DFT results

Formula; Space group; Functional; Calculated band gap [eV]
tetragonal CdZnSi2As4; I-4, tetragonal; HLE16; 1.07